Within r2SCAN, O_{i} in baddeleyite-type hafnium(IV) oxide (net spin 1 μB at charge +1 and 0 μB at charge 0) (remark: one vibration describes it poorly; the host also self-traps holes; from an extrapolated curve; such barriers missed their lab check, and real ones can be far lower) is found to have a classical activation energy for hole capture at charge 0, from the CC diagram of 0.20 eV and a Marcus activation energy for hole capture by the defect in charge state 0 of 0.19 eV.